Simulation summary

Compound & Symmetry & System & Method & Result & experimental value \\
\hline
monoclinic Al3Li4Nb5O25Ti3 & #8 & spin polarisation off & r²SCAN & mass per unit volume 3.99 g/cm^3; cohesive energy (E_coh) 6.28 eV/atom & - \\
hexagonal FeNi2S3 & #193 & - & r²SCAN & mass per unit volume 5.12 g/cm^3; decomposition energy ΔE_d (compound minus competing phases) 51 meV per atom; cohesive energy (E_coh) 4.26 eV/atom & - \\
monoclinic Hf2MgN6Sc2Ti & #12 & - & r²SCAN & mass per unit volume 7.60 g/cm^3; decomposition energy ΔE_d (compound minus competing phases) 32 meV per atom; cohesive energy (E_coh) 6.59 eV/atom; Fermi-level density of states 0.24 per eV per atom & - \\
monoclinic SnSr4Te5 & #12 & - & r2SCAN+rVV10 & mass per unit volume 5.08 g/cm^3; decomposition energy ΔE_d (compound minus competing phases) 28 meV per atom; cohesive energy (E_coh) 4.04 eV/atom & - \\
monoclinic Ag6Al4Ge2O12Sr & #8 & - & r²SCAN & mass per unit volume 6.31 g/cm^3; decomposition energy ΔE_d (compound minus competing phases) 30 meV per atom; cohesive energy (E_coh) 5.07 eV/atom; Fermi-level density of states 0.03 per eV per atom & - \\
CoAs2 & P21/c & - & r²SCAN & mass per unit volume 7.54 g/cm^3; decomposition energy ΔE_d (compound minus competing phases) -24 meV per atom; cohesive energy (E_coh) 3.77 eV/atom & density 7.477 g/cm³ (Co-safflorite, monoclinic, 299 K, X-ray cell volume) \\
rhombohedral CsI3Si & #160 & - & r2SCAN+rVV10 & mass per unit volume 4.38 g/cm^3; decomposition energy ΔE_d (compound minus competing phases) 122 meV per atom; cohesive energy (E_coh) 2.78 eV/atom & - \\
rhombohedral C5Ti2V3 & #166 & - & r²SCAN & mass per unit volume 5.47 g/cm^3; decomposition energy ΔE_d (compound minus competing phases) 44 meV per atom; cohesive energy (E_coh) 6.86 eV/atom; Fermi-level density of states 0.42 per eV per atom & - \\
monoclinic Cs7Li4O16Ta4Tl & #6 & - & r2SCANh & mass per unit volume 5.50 g/cm^3; decomposition energy ΔE_d (compound minus competing phases) 26 meV per atom & - \\
LiIn2Pb & P4/mmm & - & r²SCAN & mass per unit volume 7.48 g/cm^3; cohesive energy (E_coh) 2.47 eV/atom; Fermi-level density of states 0.344 per eV per atom & - \\
rhombohedral Ge3InTe & #166 & - & r2SCAN+rVV10 & mass per unit volume 5.56 g/cm^3; decomposition energy ΔE_d (compound minus competing phases) 32 meV per atom; cohesive energy (E_coh) 3.61 eV/atom & - \\
monoclinic O3VZn & #9 & - & r²SCAN & mass per unit volume 5.49 g/cm^3; decomposition energy ΔE_d (compound minus competing phases) 62 meV per atom; cohesive energy (E_coh) 5.11 eV/atom & - \\
MgMo6S8 & R-3 & - & r²SCAN & mass per unit volume 5.20 g/cm^3; decomposition energy ΔE_d (compound minus competing phases) 31 meV per atom; cohesive energy (E_coh) 4.83 eV/atom; Fermi-level density of states 0.61 per eV per atom & - \\
Ca2ReO4(AsO4) & I-4 & - & r²SCAN & mass per unit volume 5.21 g/cm^3; decomposition energy ΔE_d (compound minus competing phases) -13 meV per atom; cohesive energy (E_coh) 5.46 eV/atom & - \\
YAG (yttrium aluminum garnet) & - & - & r²SCAN & mass per unit volume 4.55 g/cm^3; decomposition energy ΔE_d (compound minus competing phases) -21 meV per atom; cohesive energy (E_coh) 6.80 eV/atom & density 4.55 g/cm³ (garnet, specific gravity) \\
antifluorite diberyllium boride & - & - & PBEsol & mass per unit volume 2.03 g/cm^3; decomposition energy ΔE_d (compound minus competing phases) 97 meV per atom; Fermi-level density of states 0.25 per eV per atom & density 1.89 g/cm³ (theoretical density) \\
rhombohedral B9C7N8 & #160 & - & r²SCAN & mass per unit volume 2.15 g/cm^3; decomposition energy ΔE_d (compound minus competing phases) 62 meV per atom; cohesive energy (E_coh) 7.00 eV/atom; Fermi-level density of states 0.08 per eV per atom & - \\
ZrCo2H4 & Fd-3m & - & r²SCAN & mass per unit volume 6.66 g/cm^3; decomposition energy ΔE_d (compound minus competing phases) 202 meV per atom; cohesive energy (E_coh) 3.60 eV/atom; Fermi-level density of states 0.31 per eV per atom & - \\
rhombohedral Ba4FeO12Sb2Sr & #166 & - & r2SCAN+U & mass per unit volume 6.31 g/cm^3; Fermi-level density of states 0.347 per eV per atom & - \\
monoclinic HfN8Sc5Ti2 & #12 & - & r²SCAN & mass per unit volume 5.84 g/cm^3; decomposition energy ΔE_d (compound minus competing phases) 25 meV per atom; cohesive energy (E_coh) 6.74 eV/atom; Fermi-level density of states 0.25 per eV per atom & - \\
TiW3B4 & Pmm2 & - & r²SCAN & mass per unit volume 12.97 g/cm^3; decomposition energy ΔE_d (compound minus competing phases) 10 meV per atom; cohesive energy (E_coh) 7.27 eV/atom; Fermi-level density of states 0.34 per eV per atom & - \\
PbCdTe2 & P-421m & - & r2SCAN+rVV10 & mass per unit volume 7.13 g/cm^3; decomposition energy ΔE_d (compound minus competing phases) 105 meV per atom; cohesive energy (E_coh) 2.74 eV/atom & - \\
monoclinic CuRhS2Se2 & #14 & - & r²SCAN & mass per unit volume 6.12 g/cm^3; decomposition energy ΔE_d (compound minus competing phases) 51 meV per atom; cohesive energy (E_coh) 3.72 eV/atom; Fermi-level density of states 0.35 per eV per atom & - \\
tetragonal LiNb8O10 & #141 & - & r²SCAN & mass per unit volume 6.43 g/cm^3; decomposition energy ΔE_d (compound minus competing phases) 99 meV per atom; cohesive energy (E_coh) 6.58 eV/atom; Fermi-level density of states 0.40 per eV per atom & - \\